Calculated properties

When polar orthorhombic (Pca21) HfO₂ with Mg on 3.12% of the cation sites and Nb on 6.25% of the cation sites (no applied stress, random alloy modelled by one Hf₂₉Nb₂MgO₆₄ SQS, single-domain, axis convention: 1 the longest axis, 3 parallel to P on the fluorite-referenced branch) is calculated with r²SCAN (remark: not checked against measurements), the second-order elastic constant C44 is 93 GPa, the second-order elastic constant C55 is 88 GPa and the second-order elastic constant C66 is 130 GPa.

We ran PBEsol on polar orthorhombic Hf₀.₂₅Zr₀.₇₅O₂ (space group 29) with cation-site Mg at 3.12% and compensating O vacancies on 1.56% of the O sublattice (no applied stress, random alloy modelled by one Zr₂₄Hf₇MgO₆₃ SQS, single-domain, axis convention: 1 the longest axis, 3 parallel to P on the fluorite-referenced branch) (remark: not checked against measurements) and found that its second-order elastic constant C44 is 78 GPa, its second-order elastic constant C55 is 77 GPa and its second-order elastic constant C66 is 112 GPa.

We ran HSE06 on non-centrosymmetric orthorhombic Pca21 Hf₀.₅Zr₀.₅O₂ with S on 1.56% of the anion positions (no applied stress, random alloy modelled by one Hf₁₆Zr₁₆O₆₃S SQS, single-domain, axis convention: 1 the longest axis, 3 parallel to P on the fluorite-referenced branch) (remark: not checked against measurements) and found that its second-order elastic constant C44 is 91 GPa, its second-order elastic constant C55 is 86 GPa and its second-order elastic constant C66 is 125 GPa.

When polar orthorhombic Hf₀.₇₅Zr₀.₂₅O₂ (space group 29) with cation-site Y at 12.5% and compensating O vacancies on 3.12% of the O sublattice (no applied stress, random alloy modelled by one Hf₂₁Zr₇Y₄O₆₂ SQS, single-domain, axis convention: 1 the longest axis, 3 parallel to P on the fluorite-referenced branch) is calculated with LDA (remark: not checked against measurements), the second-order elastic constant C44 is 73 GPa, the second-order elastic constant C55 is 69 GPa and the second-order elastic constant C66 is 101 GPa.

When polar orthorhombic (Pca21) HfO₂ with La on 6.25% of the cation sites and V on 6.25% of the cation sites (no applied stress, random alloy modelled by one Hf₂₈La₂V₂O₆₄ SQS, single-domain, axis convention: 1 the longest axis, 3 parallel to P on the fluorite-referenced branch) is calculated with r2SCAN+rVV10 (remark: not checked against measurements), the second-order elastic constant C44 is 76 GPa, the second-order elastic constant C55 is 62 GPa and the second-order elastic constant C66 is 87 GPa.

We ran r²SCAN on polar orthorhombic (Pca21) HfO2 with Y on 12.5% of the cation sites and compensating vacancies on 3.12% of the O sites, with the dopants filling adjacent cation planes in turn, normal to the polar phase's b axis (stress-free, Hf28Y4O62 cell, single domain, axis 1 the long one and 3 along the polarization as counted from fluorite) (remark: not checked against measurements) and found that its second-order elastic constant C44 is 80 GPa, its second-order elastic constant C55 is 66 GPa and its second-order elastic constant C66 is 103 GPa.

We ran r²SCAN on polar orthorhombic (Pca21) HfO2 with La on 6.25% of the cation sites and W on 3.12% of the cation sites (stress-free, one quasi-random Hf29La2WO64 cell, single domain, axis 1 the long one and 3 along the polarization as counted from fluorite) (remark: not checked against measurements) and found that its second-order elastic constant C44 is 90 GPa, its second-order elastic constant C55 is 78 GPa and its second-order elastic constant C66 is 118 GPa.

When polar orthorhombic (Pca21) HfO2 with Pr on 18.8% of the cation sites and compensating vacancies on 4.69% of the O sites (stress-free, one quasi-random Hf26Pr6O61 cell, single domain, axis 1 the long one and 3 along the polarization as counted from fluorite) is calculated with PBEsol (remark: not checked against measurements; the polar phase is strongly distorted), the second-order elastic constant C44 is 73 GPa, the second-order elastic constant C55 is 67 GPa and the second-order elastic constant C66 is 86 GPa.

When polar orthorhombic (Pca21) Hf0.75Zr0.25O2 with Ti on 3.12% of the cation sites (stress-free, one quasi-random Hf23Zr8TiO64 cell, single domain, axis 1 the long one and 3 along the polarization as counted from fluorite) is calculated with HSE06 (remark: not checked against measurements), the second-order elastic constant C44 is 94 GPa, the second-order elastic constant C55 is 82 GPa and the second-order elastic constant C66 is 128 GPa.

We ran r²SCAN on polar o-ZrO₂ co-doped with cation-site Al (3.12%) and anion-site H (1.56%) (no applied stress, random alloy modelled by one Zr₃₁AlO₆₃H SQS, single-domain, axis convention: 1 the longest axis, 3 parallel to P on the fluorite-referenced branch) (remark: not checked against measurements) and found that its second-order elastic constant C44 is 85 GPa, its second-order elastic constant C55 is 77 GPa and its second-order elastic constant C66 is 115 GPa.

We ran HSE06 on polar orthorhombic (Pca21) Hf0.5Zr0.5O2 with Gd on 12.5% of the cation sites and F on 6.25% of the anion sites (stress-free, one quasi-random Hf14Zr14Gd4O60F4 cell, single domain, axis 1 the long one and 3 along the polarization as counted from fluorite) (remark: not checked against measurements) and found that its second-order elastic constant C44 is 86 GPa, its second-order elastic constant C55 is 76 GPa and its second-order elastic constant C66 is 110 GPa.

When polar orthorhombic (Pca21) Hf0.5Zr0.5O2 with La on 6.25% of the cation sites and Cl on 3.12% of the anion sites (stress-free, one quasi-random Hf15Zr15La2O62Cl2 cell, single domain, axis 1 the long one and 3 along the polarization as counted from fluorite) is calculated with r²SCAN (remark: not checked against measurements), the second-order elastic constant C44 is 76 GPa, the second-order elastic constant C55 is 80 GPa and the second-order elastic constant C66 is 114 GPa.